According to r²SCAN, Ni2P [P-62m] has a rms displacement along one axis at 0 K (Ni) of 0.046 Å and a rms displacement along one axis at 0 K (P) of 0.046 Å.
According to r²SCAN, monoclinic FeGe has a rms displacement along one axis at 0 K (Fe) of 0.042 Å and a rms displacement along one axis at 0 K (Ge) of 0.042 Å.
According to r²SCAN, AgPd2S3 [P-3m1] has a rms displacement along one axis at 0 K (Ag) of 0.048 Å, a rms displacement along one axis at 0 K (Pd) of 0.037 Å and a rms displacement along one axis at 0 K (S) of 0.051 Å.
According to r2SCAN+rVV10, orthorhombic Ca$_3$Se$_4$Sr [Cmmm] has a rms displacement along one axis at 0 K (Sr) of 0.042 Å, a rms displacement along one axis at 0 K (Ca) of 0.052 Å and a rms displacement along one axis at 0 K (Se) of 0.043 Å.
According to r²SCAN, orthorhombic Ba$_2$F$_6$Pd [Cmce] has a rms displacement along one axis at 0 K (Ba) of 0.039 Å, a rms displacement along one axis at 0 K (Pd) of 0.040 Å and a rms displacement along one axis at 0 K (F) of 0.072 Å.
According to r²SCAN, Y2SiO4(CO3) [P-1] has a rms displacement along one axis at 0 K (Y) of 0.035 Å, a rms displacement along one axis at 0 K (Si) of 0.039 Å, a rms displacement along one axis at 0 K (C) of 0.049 Å and a rms displacement along one axis at 0 K (O) of 0.056 Å.
According to r²SCAN, cubic OTa [Pm-3m] has a rms displacement along one axis at 0 K (Ta) of 0.027 Å and a rms displacement along one axis at 0 K (O) of 0.051 Å.
At the r²SCAN level, monoclinic Mn$_2$S$_4$Ti [Cm] shows a rms displacement along one axis at 0 K (Mn) of 0.051 Å, a rms displacement along one axis at 0 K (Ti) of 0.050 Å and a rms displacement along one axis at 0 K (S) of 0.051 Å.
According to r²SCAN, Mg2AsN3 [Cmc21] has a rms displacement along one axis at 0 K (Mg) of 0.050 Å, a rms displacement along one axis at 0 K (As) of 0.032 Å and a rms displacement along one axis at 0 K (N) of 0.052 Å.
According to r²SCAN, half-Heusler PtSbTb has a rms displacement along one axis at 0 K (Tb) of 0.031 Å, a rms displacement along one axis at 0 K (Pt) of 0.033 Å and a rms displacement along one axis at 0 K (Sb) of 0.034 Å.
At the r2SCAN+rVV10 level, orthorhombic AlAs$_3$Sr$_3$ [Cmce] shows a rms displacement along one axis at 0 K (Sr) of 0.045 Å, a rms displacement along one axis at 0 K (Al) of 0.051 Å and a rms displacement along one axis at 0 K (As) of 0.045 Å.
At the r2SCAN+U level, rhombohedral Mg$_2$NiO$_6$W [R3] shows a rms displacement along one axis at 0 K (Mg) of 0.050 Å, a rms displacement along one axis at 0 K (Ni) of 0.039 Å, a rms displacement along one axis at 0 K (W) of 0.026 Å and a rms displacement along one axis at 0 K (O) of 0.053 Å.
According to r²SCAN, orthorhombic GaLi$_5$O$_4$ [Pbca] has a rms displacement along one axis at 0 K (Li) of 0.079 Å, a rms displacement along one axis at 0 K (Ga) of 0.037 Å and a rms displacement along one axis at 0 K (O) of 0.056 Å.
At the r2SCAN+rVV10 level, monoclinic BiTe$_3$Y [P2$_1$/m] shows a rms displacement along one axis at 0 K (Y) of 0.044 Å, a rms displacement along one axis at 0 K (Bi) of 0.040 Å and a rms displacement along one axis at 0 K (Te) of 0.042 Å.
According to r2SCAN+rVV10, NaInBr4 [P212121] has a rms displacement along one axis at 0 K (Na) of 0.089 Å, a rms displacement along one axis at 0 K (In) of 0.047 Å and a rms displacement along one axis at 0 K (Br) of 0.058 Å.
At the r2SCAN+rVV10 level, BaSrTeSe [R3m] shows a rms displacement along one axis at 0 K (Ba) of 0.040 Å, a rms displacement along one axis at 0 K (Sr) of 0.045 Å, a rms displacement along one axis at 0 K (Te) of 0.041 Å and a rms displacement along one axis at 0 K (Se) of 0.046 Å.
According to r²SCAN, orthorhombic HfLa$_2$Se$_5$ [Pnma] has a rms displacement along one axis at 0 K (La) of 0.037 Å, a rms displacement along one axis at 0 K (Hf) of 0.033 Å and a rms displacement along one axis at 0 K (Se) of 0.042 Å.
According to r²SCAN, HoNiSb [F-43m] has a rms displacement along one axis at 0 K (Ho) of 0.031 Å, a rms displacement along one axis at 0 K (Ni) of 0.044 Å and a rms displacement along one axis at 0 K (Sb) of 0.033 Å.
According to r2SCAN+U, cubic O$_2$W [Fm-3m] has a rms displacement along one axis at 0 K (W) of 0.024 Å and a rms displacement along one axis at 0 K (O) of 0.046 Å.
At the r²SCAN level, monoclinic GdS$_2$ [P2$_1$/c] shows a rms displacement along one axis at 0 K (Gd) of 0.035 Å and a rms displacement along one axis at 0 K (S) of 0.051 Å.
At the r2SCAN+U level, rhombohedral C$_4$Ni$_3$O$_{12}$Sr [R32] shows a rms displacement along one axis at 0 K (Sr) of 0.042 Å, a rms displacement along one axis at 0 K (Ni) of 0.041 Å, a rms displacement along one axis at 0 K (C) of 0.050 Å and a rms displacement along one axis at 0 K (O) of 0.060 Å.
At the r²SCAN level, CrAuS4 [P2/m] shows a rms displacement along one axis at 0 K (Au) of 0.032 Å, a rms displacement along one axis at 0 K (Cr) of 0.041 Å and a rms displacement along one axis at 0 K (S) of 0.049 Å.
At the r²SCAN level, orthorhombic K$_2$Ni$_3$S$_4$ [Fddd] shows a rms displacement along one axis at 0 K (K) of 0.068 Å, a rms displacement along one axis at 0 K (Ni) of 0.046 Å and a rms displacement along one axis at 0 K (S) of 0.053 Å.
According to r2SCAN+rVV10, CdI2-type I$_2$Mg has a rms displacement along one axis at 0 K (Mg) of 0.066 Å and a rms displacement along one axis at 0 K (I) of 0.045 Å.